Calculated properties

| Crystal | Space group | System | Method | Remark | Result |
|---|---|---|---|---|---|
| amorphous In-Ga-Zn oxide (In:Ga:Zn = 10:1:1) | - | O atom (bonded to 3 In and 1 Ga; 2.98 Å from the defect) at an O vacancy (charge +2; the missing O was bonded to 4 In; nearest metals In at 2.2 Å, In at 2.4 Å, In at 2.7 Å, In at 2.8 Å and In at 3.5 Å) | r²SCAN | such values missed their lab check; a learned potential made the glass | ¹⁷O QCC (C_Q) -2.68 MHz; quadrupolar asymmetry 0.57 |
| hydroxyl-covered (0001) face of alpha-Al2O3 with 15.3 bridged OH groups/nm² | - | band of the antisymmetric Al-O stretch of OH bonded to two Al (mixed with the bend of OH bonded to two Al; one mode per cell) at the reacting site before the step O-H* + (O)2HfCl2* → (O)3HfCl* + HCl (earlier: HfCl4 binds at O-H and loses Cl as HCl, then the grafted group loses Cl as HCl to another O-H), slab model with a cell area of 1.4 nm² | PBEsol | not checked against measurements; less sure, as it couples to atoms that were held; rough, from few k-points | IR intensity per cell summed over both in-plane directions 210 km/mol |
| cubic Al8SbAs7 | F-43m, #216 | substitutional lanthanum impurity at the aluminum site (La_Al), ordered alloy, 16e site, 4 As neighbours at a mean 2.48 Å, most favourable growth conditions, Δμ_La = -2.5 eV and Δμ_Al = 0 eV relative to the elements | r2SCAN with HSE06 band edges | a lower state may be missing; not converged with the cell's size; the defect may not keep this charge in a larger cell; not checked against measurements | formation energy E_f of the defect with charge +1 for a Fermi level at the top of the valence band 2.44 eV |
| reaction N2O* → N2* + O* on Ru(0001) precovered with 1.3 DMBD per nm² | - | 1.59 nm² cell, dmbd: 2,3-dimethylbutadiene | harmonic transition-state theory on optB88-vdW//rev-vdW-DF2 | the same calculation in rev-vdW-DF2 missed its lab check on clean surfaces' barriers | base-10 logarithm of the forward reaction rate constant in s⁻¹ at 200 °C 12.9; base-10 logarithm of the forward reaction rate constant in s⁻¹ at 300 °C 13.0; base-10 logarithm of the forward reaction rate constant in s⁻¹ at 400 °C 13.1; log10 of the site-normalized backward rate constant in s⁻¹ at unit coverages, 300 °C -13.6; common logarithm of the reaction probability per surface collision from the gas phase at 300 °C, layer blocking not included 0.0 |
| amorphous SiO2 with 1.4 free OH per nm² | - | etch step (*O)2Si(OH)2 + H2O(g) + H2O(g) → (*O)Si(OH)3 + *OH + H2O(g) (H2O breaking the Si-O back bond, with a second H2O as the proton's relay; once the site has reacted with 1 H2O), at the Si that starts bonded to O at 1.61, O at 1.63, O at 1.63 and O at 1.64 Å, whose 1.61 Å bond breaks, 1.45 nm² cell | r2SCAN+rVV10 | one patch of a glass that a learned potential made; one site of one small amorphous model; the surface is metastable, as it has a lower form | zero-point vibrational energy (ZPVE) correction to the coadsorption energy of the two unreacted molecules 0.22 eV; vibrational zero-point energy of the separated products relative to that of the separated reactants 0.09 eV |
| interstitial oxygen in amorphous indium gallium oxide (In:Ga = 3:1) | - | mean over sites, Fermi level at the conduction band minimum, against ½O2 | r²SCAN | a learned potential made the glass; not checked against measurements, and a related check on crystals missed | charged-state formation energy (q = -2) -0.23 eV |
| the gas-phase oxidative addition CoH(PF3)3 + SiH2Cl2 → CoH2(SiHCl2)(PF3)3 | - | - | ωB97X-D3(BJ) | - | reaction entropy change ΔS at 298 K and a pressure of 1 bar -193.9 J/(mol K); ΔZPE_rxn 7.0 kJ/mol |
| gas-phase protolysis ScCp3 + N2H4 → Sc(NH2NH)Cp2 + CpH | - | - | ωB97M-V//ωB97X-D3(BJ) | - | quantum tunnelling correction factor at 100 °C from the Eckart model for the highest transition state 2.6; quantum tunnelling correction factor at 200 °C from the Eckart model for the highest transition state 1.9; quantum tunnelling correction factor at 300 °C from the Eckart model for the highest transition state 1.6; quantum tunnelling correction factor at 400 °C from the Eckart model for the highest transition state 1.5 |
| clean Si(100)-p(2×2) asymmetric-dimer surface after addition of 13.5 F/nm² | - | one impact of a neutral 25 eV He atom, at normal incidence onto a 0 K slab, aimed 0.1 Å from the highest Si, flight line 1.30 Å from F (height 0.8 Å above the top) and 1.50 Å from F (height 0.6 Å above the top) | PBEsol molecular dynamics | not checked against measurements; the pseudopotentials make the closest collision's repulsion too low; one trajectory, not a mean | reflected He kinetic energy 16.35 eV; E_out/E_in for reflected He 65.4 % |
| beta-Ga2O3 | C2/m, #12 | substitutional germanium impurity at the gallium site paired with a substitutional magnesium impurity at the gallium site (Ge_Ga–Mg_Ga), charge 0, on the Ga site with 4 O at 1.84 to 1.87 Å and the Ga site with 6 O at 1.94 to 2.07 Å, atom: Ge with 4 O at 1.74 to 1.79 Å, part of the defect | PBEsol ΔSCF on r2SCAN geometries | such values missed their lab check | Ge 2p core-level binding energy shift relative to substitutional Ge on the Ga site in charge state +1 -0.41 eV |
| tetragonal CuAl2 | I4/mcm, #140 | substitutional calcium impurity at the aluminum site (Ca_Al) | r²SCAN | not checked against measurements | Ca impurity formation energy, referenced to bulk Ca and bulk Al 0.20 eV |
| polar orthorhombic (Pca21) HfO2 with Er on 6.25% of the cation sites and compensating vacancies on 1.56% of the O sites | - | (001) layer under equibiaxial strain of 0%, one Hf30Er2O63 special quasi-random cell, domain-wall-free switching with interchange of spacer and polar sublayers | r2SCAN+rVV10 | 4f levels left out | V_TS per cation 33.46 Å³; calculated electronic band gap (at the transition state) 4.33 eV |